Calculated properties

Within r2SCAN+rVV10, a neutral Al atom on Ge's site in H-covered Ge(111) (1.25 nm² cell) is found to have a mean bond distance from Al in the top atomic layer to neighbouring host atoms of 2.48 angstrom, an average bond distance ⟨r⟩ to the surrounding host atoms for Al in the second atomic plane of 2.46 angstrom, a mean distance from Al in the third atomic layer to its bonded host neighbours of 2.45 angstrom, a mean Al-host bond length, fourth atomic layer of 2.45 angstrom, a mean length of the Al atom's bonds to the host (in the eighth atomic layer) of 2.45 Å and a mean bond length of Al to its host neighbors in the outermost layer, with that site's H taken off of 2.40 angstrom.
A neutral Al atom on Si's site in clean Si(001)-2×1, strained by +1.5% in its plane (2.44 nm² cell) was studied in r2SCAN+rVV10 (remark: a bare dimer is flat rather than buckled in some state; on this stretched face a flat dimer may be lower), where its mean bond distance from Al in the top atomic layer to neighbouring host atoms equals 2.42 angstrom, its average bond distance ⟨r⟩ to the surrounding host atoms for Al in the second atomic plane equals 2.48 angstrom, its average Al–host bond length, third atomic layer, between dimer rows equals 2.45 angstrom, its average Al bond length to host neighbours, layer 3 (under a dimer row) equals 2.68 angstrom, its mean host–Al bond length for substitutional Al in the fourth atomic layer between the dimer rows equals 2.46 angstrom and its mean bond length ⟨d(Al–host)⟩ for Al at a site in the 6th atomic layer equals 2.44 angstrom.